DFT results

| Formula | Symmetry | System | Method | Remark | Result |
|---|---|---|---|---|---|
| InP (indium phosphide) | - | Sbᵢ, lowest-energy structure on the migration pathway | DFT-r2SCAN | a rival form or path lies close; this method missed its lab check | relaxation volume in charge state +1 with the Fermi level at the valence band maximum 37.9 Å^3; relaxation volume ΔV_rel of the +1 charge state, Fermi energy at the conduction band edge 51.6 Å^3 |
| zinc-blende silicon carbide | - | Sc(Si), most stable configuration of each charge state | DFT-r2SCAN | the spin is unsure; not checked against measurements | relaxation volume in charge state +1 with the Fermi level at the valence band maximum 9.3 Å^3; relaxation volume ΔV_rel of the +1 charge state, Fermi energy at the conduction band edge 8.9 Å^3; minimum dE_f/dε over defect orientations for biaxial tensile strain in the (001) plane, q = +1, EF at the VBM -189 meV/%; max. slope of formation energy vs. (001) biaxial tensile strain across orientational variants of the defect, q = +1, EF = VBM -174 meV/%; strain derivative of the defect formation energy for uniaxial stress along [110] (tensile strain positive), charge state +1, EF at the VBM, minimum over defect orientations -105 meV/%; max ∂E_form/∂ε for [110] uniaxial stress, tension positive, maximum taken over orientations, charge state q = +1, εF = VBM -92 meV/% |
| rutile titanium dioxide | #136 | Tc(Ti), total magnetization (μB): 2 for q = +1, 3 for q = 0 | DD-r²SCAN | depends on the cell's size; the host also self-traps holes; such barriers missed their lab check, and real ones can be far lower | non-radiative hole-capture barrier by Marcus theory, starting from charge state 0 0.08 eV |
| near-surface H out-diffusion in Mo(100) | - | weakest-bound H, 10.1/nm² coverage (8 per cell), rest still adsorbed on the surface, transfer from the most stable site 0–2.15 Å deep up to the most stable surface site, no tunneling correction | rev-vdW-DF2 + harmonic transition-state theory | not checked against measurements; the saddle leads to a state with another adatom moved; almost no barrier, so only a formal rate | decadic logarithm of the 200 °C rate coefficient in s⁻¹ 13.0; decadic logarithm of the 300 °C rate coefficient in s⁻¹ 13.1; decadic logarithm of the 400 °C rate coefficient in s⁻¹ 13.1 |
| Si (silicon) | - | (Mnᵢ–Au(Si)) defect complex, charge -1, spin 5/2, about C3v symmetry, nucleus: Si with 4 Si at 2.32 to 2.36 Å, 4.82 Å from the atom with the most spin, mean of 3 alike | DFT-HSE06 | sensitive to the k-mesh; the isotropic part lacks core polarization | ²⁹Si principal hyperfine coupling constant (smallest in magnitude) -8.49 MHz; ²⁹Si A-tensor principal component of second-largest magnitude -8.58 MHz; largest-magnitude principal value of the ²⁹Si hyperfine tensor -11.5 MHz |
| Cl adatom on Cu(100) | - | 1.7 Cl/nm², most stable site | r²SCAN+rVV10 on rescaled rev-vdW-DF2 geometries | the same calculation in rev-vdW-DF2 missed its lab check on pure metals | Cl adsorption energy, reference gaseous HCl minus one-half H₂, negative = exothermic -1.51 eV |
| interstitial oxygen in amorphous gallium zinc oxide (Ga:Zn = 5:1) | - | - | HSE06 (relaxed in HSE06) | a learned potential made the glass; not checked against measurements, and a related check on crystals missed | spread (standard deviation) of the effective U across sites 0.42 eV |
| rhombohedral perovskite lanthanum aluminate | - | Cu(Al), total magnetization (μB): 2 for q = 0, 1 for q = -1 | HISS | - | mass-weighted atomic displacement between the relaxed 0 and -1 charge states 2.06 amu^½ Å; max. atomic displacement, 0/-1 0.12 angstrom |
| OsSi (osmium monosilicide) | #221 | free-standing [100] NW (diameter 0.57 nm), Os₃Si₃ per period, 6 atoms in total | RPBE on rescaled r²SCAN geometries | functionals differ widely on its moments; its moments gain little, and may vanish with more k-points | N(EF) 0.897 states/(eV atom) |
| a-GaZnO (Ga:Zn = 1:5) | - | O atom (neighbours Ga at 1.87 Å (which has 4 O), Zn at 1.99 Å (4 O), Zn at 2.05 Å (5 O), Zn at 2.06 Å (4 O)), no defects, quench #5, broadening = 1 eV, energy calibrated to expt. ZnO peak | LAK with a full core hole on r²SCAN geometries | not checked against measurements; a learned potential made the glass | maximum cross-section σ_max of the 1st of 3 O K-edge absorption peaks 1.12 Mb; cross section at the 2nd of 3 maxima in the O K-edge NEXAFS 0.96 Mb; O K-edge NEXAFS cross section at the 3rd of 3 maxima 0.48 Mb |
| fluorinated rutile SnO2(110), with 4.7 terminal F and 4.7 bridging F per nm² | - | surface F atom (bonded to Mo of the adsorbate; 0.9 Å above the adsorbate-free surface's top heavy atom) beside reacted MoO2Cl2 (turned into Cl2FMoO2 (with F from the slab, on F and Sn)), coverage 0.78 per nm² | r²SCAN on r²SCAN+rVV10 geometries | other products may be lower | net Bader charge of the fluorine atom in the ground state -0.63 e; final-state Bader charge of F, including the core-hole charge 0.02 e |
| bare α-quartz SiO2(0001), closed by siloxane bridges | - | band of the Si-O stretch of O bonded to Hf and Si (one mode per cell) at the reacting site after the step HfCl4 → HfCl3* + Cl*, 1.4 nm² cell | r²SCAN+rVV10 | not checked against measurements; the product may have lower forms | IR intensity per cell with the field normal to the surface 210 km/mol |
| a-InGaZnO₄ terminated by OH at an areal density of 6.9 nm⁻² | - | band of the bend of OH bonded to Ga (the higher in wavenumber of 2 such; one mode per cell) at the reacting site before the step O-GaMe2* + H2O → O-GaMe(OH)* + CH4 (earlier: GaMe3 binds at O-H and loses Me as CH4), simulation cell of 1.2 nm² | r²SCAN+rVV10 | such values missed their lab check in r2SCAN+rVV10; one small patch, and a learned potential made the glass | harmonic normal-mode frequency 971 cm-1; ν̃_harm with H replaced by ²H 725 cm-1 |
| W_Ge-doped rutile-type GeO₂ (P42/mnm) at 4.17% Ge-site occupancy (1.5×10^21 cm^-3) | - | periodic array of neutral dopants, undoped r2SCAN lattice, site symmetry mmm, no SOC | LAK on r²SCAN geometries | not checked against measurements; another form is close in energy, and other methods may prefer it | computed mean energy of the lowest majority-channel dopant-induced gap band relative to the valence-band maximum 1.73 eV; computed E_min(IB, majority spin) − E_VBM for the lowest in-gap impurity band 1.71 eV; computed E_top − E_VBM of the lowest majority-spin in-gap impurity band 1.74 eV; fractional occupation of the lowest-energy majority-spin impurity band in the gap 100 %; PDOS weight on W of the lowest majority-spin in-gap impurity state 78 %; share on W's neighbours of the lowest majority-spin impurity band in the gap 6 % |
| HfZrO₄ (HZO) | #7 | (V(O)–La(Zr)) defect complex, alloy with ordered site occupancies, energetically preferred defect structure taken separately for each charge | DD-r²SCAN | not checked against measurements | relaxation volume in charge state -1 with the Fermi level at the valence band maximum 9.4 Å^3; relaxation volume ΔV_rel of the -1 charge state, Fermi energy at the conduction band edge 7.3 Å^3; ∂E^f/∂ε_biax, (001) plane, tensile ε > 0, q = -1, EF = VBM -175 meV/%; formation energy change per unit tensile strain under [100] uniaxial stress, q = -1, EF at the valence band maximum -23 meV/% |
| amorphous In-Ga-Zn oxide (In:Ga:Zn = 2:3:1) | - | O atom (bonded to 1 In, 1 Ga and 1 Zn; to 2 In, 1 Ga and 1 Zn without the defect; 3.46 Å from the defect) at an O vacancy (charge +2; the missing O was bonded to 3 In and 1 Ga; nearest metals In at 2.4 Å, In at 2.4 Å, In at 2.5 Å, Ga at 2.6 Å and Ga at 2.6 Å) | DFT-r2SCAN | such values missed their lab check; a learned potential made the glass; includes a lasting rearrangement of the glass | ¹⁷O quadrupolar coupling constant C_Q -4.70 MHz; quadrupolar asymmetry parameter ηQ 0.76 |
| amorphous In-Zn oxide (In:Zn = 2:1) | - | O atom (neighbours In at 2.07 Å (which has 5 O), In at 2.12 Å (5 O), In at 2.16 Å (5 O)), defect-free, quenched sample 7, 1 eV broadening, energy scale calibrated to ZnO's measured peak | r²SCAN with half a core hole | such values missed their lab check; a learned potential made the glass | O K-edge onset energy (σ = 0.25 Mb) 531.25 eV; center of mass of the O K-edge XAS spectrum between 528 and 548 eV 538.07 eV; photon energy of the 1st of 5 absorption maxima at the oxygen K edge 533.1 eV; photon energy of O K-edge absorption peak 2 of 5 535.4 eV; energy of the 3rd of 5 absorption maxima at the oxygen K edge 537.2 eV; energy of the 4th of 5 peaks in the oxygen K-edge X-ray absorption spectrum 539.9 eV |
| nitrided SiO2 on the polar faces of 4H-SiC | - | O atom (bonded to 2 Si at 1.60 to 1.71 Å with an angle of 128°; 2.2 Å from the defect's centre; 4.1 Å into the amorphous SiO2 from the interface at the Si face (0001) of 4H-SiC) at interstitial H (charge -1; 2.1 Å into the amorphous SiO2 from the interface at the Si face (0001) of 4H-SiC) in a stack | PBEsol ΔSCF on HSE06 geometries | atoms' shifts narrowly missed their lab check; one small model of the interface | O 1s core-level shift relative to the same atom in the defect-free structure -1.86 eV; O 1s initial-state shift referenced to the same atom without the defect -1.80 eV; screening part of the defect-induced O 1s core-level shift (same atom, with vs. without the defect) -0.06 eV |
| amorphous In-Zn oxide (In:Zn = 1:2) | - | H atom (neighbours Zn at 1.78 Å (which has 3 O), In at 1.86 Å (3 O); nearest O at 2.53 and 2.60 Å) at an O vacancy with two H 4.1 and 4.2 Å away (charge 0; as two H on metals; the missing O was bonded to 4 In; the metals nearest to the vacant site are In at 2.3 Å, In at 2.6 Å, In at 2.6 Å, In at 2.8 Å and Zn at 3.0 Å) | LAK on r²SCAN geometries | such values missed their lab check, which had only other elements; a learned potential made the glass | C_Q(²H) 0.045 MHz; quadrupolar asymmetry parameter ηQ 0.77 |
| MgO (magnesium oxide) | - | Sn(Mg), total magnetization (μB): 1 for q = +1, 0 for q = 0 | DFT-r2SCAN | one charge is never the lowest (negative U); such values missed their lab check | full width at half maximum of the emission band at 0 K for hole capture at charge 0 0.73 eV |
| hydrogenated amorphous SiC with 42 atomic percent hydrogen (simulated as Si₄₀C₄₄H₆₀) | - | reaction Si-H + CH3OH → Si-OCH3 + H2 of one molecule with one Si-H bond, cleavage of one typical 1.48 Å bond between the attacked Si (bonded to 1 H, 3 C) and H (bonded to 1 Si) | r²SCAN on r²SCAN+rVV10 geometries | barely checked against measurements; the glass is a bond-switching model; probably about 0.2 eV too low, to judge by coupled cluster on molecules | TS energy (relative to the isolated molecule and bare glass) 2.86 eV; Ea (from the molecule's lowest state next to the bond) 2.49 eV |
| intermediate in the gas-phase ligand-exchange reaction NiCl₂ + AlI₃ → NiClI + AlClI₂ | - | spin triplet, original bonds retained alongside the new ones | PBE0-D3(BJ)//ωB97X-D3(BJ) (ωB97X-V for some structures) | not checked against measurements | enthalpy minus the summed enthalpies of the isolated reactants, all at 298 K -172.8 kJ/mol |
| excess Be atom in non-crystalline TiB₂ | - | relaxed from the largest voids, site-averaged | DFT-r2SCAN | a learned potential made the glass | magnetic moment of Be at the saddle point of the jump with the lowest migration barrier 0 μ_B; nearest-neighbor distance of Be at the saddle point of the lowest-barrier hop 1.84 angstrom |
| monoclinic HfO₂(-111) fluorinated to 18.3 F atoms/nm² | - | surface Hf atom (bonded to 3 F and 4 O, and to O of the adsorbate; 2.7 Å below the adsorbate-free surface's top heavy atom) beside adsorbed atomic O, areal coverage of 0.76 per square nanometer | r²SCAN on r²SCAN+rVV10 geometries | the surface is metastable, as it has a lower form; a bond of the surface opens | net Bader charge of the hafnium atom in the ground state 2.69 e; final-state Bader charge of Hf, including the core-hole charge 2.86 e |
| hydroxylated monoclinic ZrO₂(-111) surface (4.5 bridging OH/nm²) | - | surface O atom (bonded to 3 Zr, and to Hf of the adsorbate; 0.8 Å below the adsorbate-free surface's top heavy atom) beside intact adsorbed HfCp(NMe2)3, areal coverage of 0.75 per square nanometer | PBEsol ΔSCF on r²SCAN+rVV10 geometries | its lab check passed, but had no case like this; partly dissociated, with a bond stretched by over 18%; at best metastable, as a reacted form is lower; a bond of the surface opens | O 1s core-level binding energy (CLBE, from the surface's pre-adsorption vacuum level, aligned to one measured peak) 534.60 eV; O 1s chemical shift referenced to the substrate's own O 1s line -0.23 eV |
| GaF3(01-12) with one added GaF3 unit | - | reaction Ga* + 3 F* + 3 HBr(g) → GaBr3(g) + 3 HF(g) at the added Ga atom (originally bonded to 6 F), 2.01 nm² cell | rev-vdW-DF2//r²SCAN+rVV10 | r2SCAN+rVV10 missed its lab check on which materials etch | overall reaction energy per atom removed 0.63 eV |
| the reaction CH3CH(CH3)OH* → CH3C(CH3)OH* + H* on Ru(0001) precovered with 5.9 Cl per nm² | - | 1.02 nm² cell | optB88-vdW//rev-vdW-DF2 | the same calculation in rev-vdW-DF2 missed its lab check on clean surfaces' barriers; the barrier may be too high, as the path starts above the reactants' lowest state; the barrier may be too low, as DFT didn't follow the whole path | activation energy from the adsorbed reactant 1.49 eV; TS energy vs. gas-phase reactant 0.34 eV |
| Hf substituting for W next to O substituting for Se in free-standing single-layer 2H-WSe₂ | - | - | DFT-HSE06 | a lower bound, as the guest's own compounds aren't counted; not checked against measurements | formation energy in the neutral charge state (W-rich limit, μ_Hf from hcp Hf, μ_O from O₂ gas) -3.65 eV; formation energy in the neutral charge state (Se-rich limit, μ_Hf from hcp Hf, μ_O from O₂ gas) -4.62 eV |
| GaN (gallium nitride) | - | (P(N)–Fe(Ga)) defect complex, charge +1, spin 2, about C3v symmetry, nucleus: Ga with 4 N at 1.94 to 1.96 Å, 3.24 Å from the atom with the most spin, mean of 6 alike | PBEsol on HSE06 geometries | may be spin-contaminated; the isotropic part lacks core polarization | Fermi contact term for ⁶⁹Ga 15.4 MHz; axial hyperfine coupling constant b of ⁶⁹Ga (with A∥ = a + 2b) 1.74 MHz |
| TiN | Fm-3m | cleavage through a sheet of interstitial O in the (100) plane, 2.79 O per nm² or 1 per 4 primitive cells of the plane, neutral cell, cut between atomic planes 2.12 Å apart, with Ti and N outermost on both sides | DFT-r2SCAN | not checked against measurements | change in relaxed work of separation per O atom (bulk-to-surface segregation energy, negative if embrittling) -4.90 eV; relative change in relaxed cleavage energy compared with the pristine crystal -74.1 %; energy per unit cross-sectional area to cleave into two relaxed surfaces 0.764 J m⁻² |
| Sn-doped BaZrO₃ perovskite (6 Sn replacing Zr per 8 f.u.) | - | SG P4/mmm, 1 SQS cell, unstressed | r²SCAN+rVV10 | not checked against measurements | mean bond distance around Ba 2.927 angstrom; shortest Ba bond length 2.897 angstrom; ECN of Ba 12.0; largest deviation of Ba from its ideal lattice site 0.03 angstrom; mean bond distance around Sn 2.064 angstrom; shortest Sn bond length 2.044 angstrom |
| amorphous mixed oxide of indium, gallium and zinc in the atomic proportions 4:1:1 | - | In atom (bonded to 6 O; 2.99 Å from the defect) at interstitial H (charge -1; as a hydroxyl; nearest metals In at 2.5 Å, In at 2.5 Å, Zn at 2.5 Å, In at 2.8 Å and In at 3.0 Å) | LAK on r²SCAN geometries | such values missed their lab check, which had only other elements; a learned potential made the glass; metals trap two of the electrons, and in HSE06 such forms are almost never as stable as charge +1; includes a lasting rearrangement of the glass; the sign means little, as η is near 1 | ¹¹⁵In quadrupolar coupling constant C_Q -110 MHz |